gas-phase transition state of WBr5 + SiH3N(CH3)2 -> W(N(CH3)2)Br4 + SiH3Br (ligand exchange), on the doublet potential energy surface
functional: ωB97X-V
imaginary frequency magnitude: 159 cm⁻¹
Hirshfeld charge of the first reactant fragment: 0.00 e
net spin population (α − β) on the first reactant moiety: 0.99

splitting of Ir(C2H4)* into Ir* and C2H4* on Al/Ir-terminated IrAl(110) precovered by 5.9 AlCl per square nanometre, supercell area of 1.02 nm²
functional: harmonic transition-state theory on RPBE//rev-vdW-DF2
remark: the layer rearranges into a higher form than its reference, and a lower one may exist; only an estimate, as no saddle converged
log10(k_1/s⁻¹), forward step, T = 200 °C: -11.7
log10(k_1/s⁻¹), forward step, T = 300 °C: -7.5
log10(k_1/s⁻¹), forward step, T = 400 °C: -4.6

zinc-blende gallium arsenide (F-43m), pair made of a C-for-As substitution and antisite Ga on the As sublattice, charge 0, spin 1/2, about Cs symmetry, nucleus: Ga with 4 As at 2.45 to 2.48 Å, 6.04 Å from the atom with the most spin, mean of 2 alike
functional: DD-PBE0 on HSE06 geometries
remark: probably depends on the cell's size; the isotropic part lacks core polarization
isotropic hyperfine parameter a(⁶⁹Ga): 15.7 MHz
dipolar hyperfine coupling T(⁶⁹Ga) (A∥ = A_iso + 2T): 4.37 MHz

monoclinic ZrO2 (P21/c), Al on Zr's site next to Al on Zr's site, charge -1, spin 1/2, about C1 symmetry, nucleus: Zr with 7 O at 2.09 to 2.25 Å, 3.42 Å from the atom with the most spin
functional: DD-PBE0 on HSE06 geometries
remark: this charge is never the stable one; the isotropic part lacks core polarization
⁹¹Zr anisotropic hyperfine coupling constant b (A∥ = a + 2b): -0.12 MHz

Si dangling bond (backed by three Si) with added OH near the interface of SiO2 on Si0.75Ge0.25(001) strained to Si, 0.8 Å from interface 2 on the Si0.75Ge0.25 side
functional: HISS
remark: one site in one model; the site was built around H, so may be tight; a lower structure may be missing; its depth differs with its charge; not checked against measurements
passivation reaction energy (negative if exothermic) exchanging atoms with O2 molecules and H2 molecules at a Fermi level at mid-gap of Si0.75Ge0.25: -4.28 eV
passivation reaction energy (negative if exothermic) from H2O, releasing 1/2 H2, Fermi level at mid-gap of Si0.75Ge0.25: -1.52 eV

the reaction Si2Cl6* → 2 SiCl3* on Si-terminated PtSi(011) (axes b < a < c) precovered with 5.7 Cl per nm², 1.58 nm² cell
functional: harmonic transition-state theory on RPBE//rev-vdW-DF2
remark: the layer rearranges into a higher form than its reference, and a lower one may exist; a lower path, on which other bonds change too, may exist; may be too fast, as any rise to the separated fragments isn't counted
log10 γ (reaction probability per gas-phase collision with the surface, no blocking by the layer, 300 °C): -63.1

ZnF2(110) slab with one more ZnF2 unit, ligand transfer F* + AlCl(CH3)2 → Cl* + AlF(CH3)2, which hands Cl to the added Zn atom (originally bonded to 5 F), 1.65 nm² supercell
functional: r2SCAN+rVV10
remark: the product has a lower form
zero-point vibrational energy correction to the overall reaction energy, separated reactants to separated products: -0.02 eV

reaction H2* → 2 H* on Al-terminated γ-TiAl(110) precovered with 13.9 N per nm², supercell area of 1.37 nm²
functional: harmonic transition-state theory on RPBE//rev-vdW-DF2
remark: the layer has a lower arrangement that the search missed; the surface itself rearranges; counts from the reactant's rearranged layer; the top may be too high, as its layer is in a higher form than the reactant's; may include a further rebuilding of the surface; a lower path may have been missed
log10 γ (reaction probability per gas-phase collision with the surface, no blocking by the layer, 300 °C): -3.0

m-HfO2(001), bare and reconstructed, then with O replaced by 2 F at 8.5 per nm², recoil ejection of HfF5 from the surface, outward-normal kick to the whole HfF5 group incl. shared ligands, 1 Hf-O, 1 Hf-F and 5 F-Hf bonds to the surface, Hf 1.57 Å below the highest atom, 1.06 nm² cell, 0 K, one trajectory, 9.425 eV recoil, departing fragment = kicked atoms plus ligands that stayed on them, minus any that broke away
functional: r2SCAN molecular dynamics
remark: may be off, as the trajectory didn't conserve energy well
surface-ward force on the departing fragment at 23.04 fs: 5.67 eV/Å
surface-ward force on the departing fragment at 47.04 fs: 3.90 eV/Å
surface-ward force on the departing fragment at 77.04 fs: 2.98 eV/Å
surface-ward force on the departing fragment at 112.64 fs: 3.06 eV/Å
surface-ward force on the departing fragment at 169.64 fs: 2.06 eV/Å
surface-ward force on the departing fragment at 253.64 fs: -1.17 eV/Å

reaction RuCp2* → Ru(Cp)* + (Cp)* on Ru(10-15) precovered with 8.9 NH per nm², supercell area of 1.69 nm²
functional: RPBE//rev-vdW-DF2
remark: it binds differently on the clean surface
change in transition-state energy from the clean surface, with both energies relative to the gas: 4.42 eV

transition state for protolytic elimination of HCl from IrCl3 + HN(CH3)2 to form Ir(N(CH3)2)Cl2 in the gas phase, on the triplet surface
functional: ωB97X-D3(BJ)
imaginary frequency magnitude: 447 cm⁻¹
Hirshfeld charge of the first reactant fragment: -0.15 e
net spin population (α − β) on the first reactant moiety: 1.69

RhSi (Pnma), Na on Si's site, rich limits set by the pure elements or spontaneous vacancies, ignoring other compounds
functional: optB86b-vdW on r2SCAN geometries
remark: not checked against measurements
Na impurity formation energy in the Rh-rich limit, referenced to bulk Na: 1.65 eV
Na impurity formation energy in the Si-rich limit, referenced to bulk Na: 3.22 eV

perovskite CaTiO3 with 1 In for Ti and 1 Ta for Ti in 8 formula units, lowest arrangement found, stress-free, space group P1, pseudocubic axes a ≤ b ≤ c
functional: PBEsol on r2SCAN+rVV10 geometries
remark: not checked against measurements
mean Born effective charge Z*_aa of O: -2.91 e
average Born effective charge of O along the b axis: -2.89 e
mean oxygen Born dynamical charge along c: -2.85 e

gaseous NbC13H31O5, the monomer of Nb2(OiPr)8(OMe)2, from the crystal with space group P-1, 1 formula unit per primitive cell, hypothetical packing copied from the Ta analogue
functional: rev-vdW-DF2
net dipole moment: 0.86 D
harmonic frequency of the softest vibrational mode: 11 cm⁻¹

amorphous In-Ga-O with In:Ga = 1:5, O atom (bonded to 3 Ga at 1.87 to 2.27 Å), defect-free quenched configuration #7
functional: LAK on r2SCAN geometries
remark: such values missed their lab check; a learned potential made the glass
oxygen-17 quadrupolar coupling C_Q: 5.54 MHz

gaseous SnH2Et, name: ethyldihydridotin
functional: binary-encounter-Bethe (BEB) theory on G0W0 levels//ωB97X-D3(BJ)
remark: not checked against measurements
⟨σ_ion v⟩ for Maxwellian electrons at kT_e = 2 eV: 5.8e-16 m³/s
⟨σ_ion v⟩ for Maxwellian electrons at kT_e = 3 eV: 3.8e-15 m³/s
⟨σ_ion v⟩ for Maxwellian electrons at kT_e = 5 eV: 2.1e-14 m³/s
⟨σ_ion v⟩ for Maxwellian electrons at kT_e = 10 eV: 9.5e-14 m³/s

(CH3)3CNH2 adsorbed on Rh(111) precovered with 1.9 acac per nm², 1.57 nm² cell, acac: acetylacetonate
functional: rev-vdW-DF2
net Bader charge of the adsorbate: 0.24 e
work function change upon adsorption, ΔΦ: -0.29 eV
highest adsorbate normal-mode frequency (harmonic approximation): 3316 cm⁻¹

P_i in amorphous Ta50Si20N30, initial guess: largest voids, structure relaxed, mean across sites
functional: RPBE on r2SCAN geometries
remark: the same calculation in r2SCAN missed its lab check; a learned potential made the glass; the glass settled further at some sites; single hops understate the barrier to diffusion
minimum single-hop barrier: 1.22 eV
solution energy at the saddle point of the lowest-barrier hop, relative to bulk P: 1.31 eV

zinc telluride (F-43m), substitutional Na on the Zn site at the Zn-core 30° Shockley partial, Burgers vector 1/6⟨112⟩, line along ⟨110⟩, glide plane (111), core structure: glide set, unreconstructed, one defect per 17.3 Å of line
functional: DFT-r2SCAN
d_min(Na–X) in bulk, X = any neighboring atom, charge state -1: 2.87 Å
Lowdin charge of Na, bulk defect in charge state -1: 0.58 e

wurtzite aluminum nitride, pair made of a Hf-for-Al substitution and a vacant Al site, charge +1, spin 3/2, about Cs symmetry, nucleus: Al with 4 N at 1.85 to 1.89 Å, 3.82 Å from the atom with the most spin, mean of 2 alike
functional: PBEsol on HSE06 geometries
remark: the ground state is unsure
e²qQ/h of ²⁷Al: -5.59 MHz
spin density integrated over the atom's Voronoi cell: 0.002 electrons

amorphous In-Ga-O with In:Ga = 2:1, In atom (bonded to 5 O at 2.06 to 2.18 Å), defect-free quenched configuration #6
functional: LAK on r2SCAN geometries
remark: such values missed their lab check, which had only other elements; a learned potential made the glass
¹¹⁵In nuclear quadrupole coupling constant (C_Q): -175 MHz

the reaction Hf(MeCp)N* + H* → HfN* + MeCpH* on Hf/N-terminated HfN(100), MeCpH: 1-methylcyclopentadiene
functional: harmonic transition-state theory on RPBE//rev-vdW-DF2
remark: close to its periodic image, so may depend on the cell's size; the path's real top is probably higher; only an estimate, as no saddle converged
log₁₀(k_1/s⁻¹), forward step, per site with θ = 1 for each adsorbed reactant, T = 200 °C: -10.1
log₁₀(k_1/s⁻¹), forward step, per site with θ = 1 for each adsorbed reactant, T = 300 °C: -6.2
log₁₀(k_1/s⁻¹), forward step, per site with θ = 1 for each adsorbed reactant, T = 400 °C: -3.4
base-10 logarithm of the per-site reverse rate constant in s⁻¹ at 300 °C and unit coverages: 8.3

the reaction H2* → 2 H* on Si-terminated tetragonal WSi2(112) precovered with 14.5 Si per nm², 1.24 nm² cell
functional: RPBE//rev-vdW-DF2
remark: the surface itself rearranges; the layer rearranges into a lower form than its reference; an adsorbed state may be short-lived; the search may have missed a lower arrangement of the layer
activation barrier relative to the adsorbed reactant: 0.63 eV

rutile tin dioxide (P42/mnm), vacant Sn site, net magnetization 0 μB (q = 0), 1 μB (q = -1), metastable geometry for q = 0
functional: DFT-r2SCAN
remark: the same atoms are lower as another defect; a lower electronic state was found; one vibration describes it poorly; from an extrapolated curve; such barriers missed their lab check, and real ones can be far lower
classical electron capture barrier at charge 0 from the configuration coordinate diagram: 0.44 eV

cobalt disilicide (Fm-3m), Zn-for-Si substitution, chemical potentials bounded by the elemental phases or spontaneous vacancy formation, competing compounds not considered
functional: PBEsol on r2SCAN geometries
remark: not checked against measurements
Zn impurity formation energy in the Co-rich limit, referenced to bulk Zn: 0.58 eV
Zn impurity formation energy in the Si-rich limit, referenced to bulk Zn: 1.45 eV

beta-silicon nitride, Fe-for-Si substitution, most stable geometry for each charge state
functional: DFT-HSE06
remark: the supercell may bias an open shell's anisotropy; not checked against measurements
minimum eigenvalue of the elastic dipole tensor P(q = -2), electron chemical potential at the VBM (positive for a defect that expands the host): 12.3 eV
intermediate principal value of the force dipole tensor (elastic dipole, positive for dilation of the crystal) in the -2 charge state, E_F at the valence band top: 17.8 eV
highest principal component of the elastic dipole tensor, P_max (charge state -2, Fermi level at the valence band maximum, positive for expansion of the host): 20.9 eV

amorphous SiO2 surface at a coverage of 4.1 F atoms per nm², O atom (bonded to H and P; donating an H bond to O) of intact adsorbed BuPO3H2, adsorbate coverage of 0.69 per nm²
functional: HSE06 ΔSCF on r2SCAN+rVV10 geometries
remark: its lab check passed, but had no case like this; one small patch, and a learned potential made the glass; the surface is metastable, as it has a lower form
E_B(O 1s) (adsorbate-free surface E_vac = 0, calibrated to one experimental line): 539.83 eV
ΔE_B(O 1s) relative to the substrate line: 1.03 eV

silicon nitride wet-etch step in which aqueous HF with HCl breaks the Si-N bond of the model cluster Si(NHSiH3)2(NH2)-NHSiH3, 3 extra explicit H2O, [preassociated etchant] = 1 M, associative mechanism
functional: B3LYP-D4/C-PCM
remark: this method missed its lab check; ωB97M-V's Si-N barriers are far below those from measured etch rates
G(top) − G(bottom) at 25 °C for the two points that set the ωB97M-V barrier: 26.6 kJ/mol

CH3Br on the Sc/Si-terminated ScSi(010) surface (c < a < b setting)
functional: RPBE//rev-vdW-DF2
remark: the same calculation in rev-vdW-DF2 missed its lab check
E_ads (negative if bound): -0.19 eV
formation energy relative to CH4(g), HBr(g) and H2(g): 0.65 eV

Si diffusion along the Σ3 (110) twist grain boundary in bcc W
functional: DFT-PBEsol
remark: the same calculation in r2SCAN missed its lab check
segregation energy from the energetically most favorable site in bulk tungsten (negative if exothermic): -0.27 eV

4H-silicon carbide (P63mc), pair made of a Ga-for-Si substitution and a vanadium-for-Si substitution, on a hexagonal Si lattice site and a quasi-cubic Si lattice site, respectively, total spin moment 0 μB in the 0 charge state and 1 μB in the -1 charge state
functional: HISS
remark: such values missed their lab check
structural relaxation energy of the q = 0 state from the atomic positions of the q = -1 state: 0.39 eV
S_HR in charge state 0, from the geometry of charge state -1: 4.6
effective phonon energy ħΩ in charge state 0, along the 0/-1 configuration coordinate: 79 meV
structural relaxation energy of the q = -1 state from the atomic positions of the q = 0 state: 0.40 eV
S_HR in charge state -1, from the geometry of charge state 0: 4.8
effective phonon energy ħΩ in charge state -1, along the 0/-1 configuration coordinate: 78 meV

amorphous mixed oxide of indium, gallium and zinc in the atomic proportions 3:1:1, O atom (bonded to 1 In, 2 Ga and 1 Zn; 3.99 Å from the defect) at interstitial H (charge -1; as a hydroxyl; nearest metals Zn at 2.3 Å, In at 2.4 Å, In at 2.5 Å, In at 3.0 Å and In at 3.2 Å)
functional: DFT-r2SCAN
remark: such values missed their lab check; a learned potential made the glass; it may ionize in a larger cell; metals trap two of the electrons, and in HSE06 such forms are almost never as stable as charge +1
oxygen-17 quadrupolar coupling C_Q: 3.48 MHz
asymmetry η_Q of the quadrupole coupling tensor: 0.88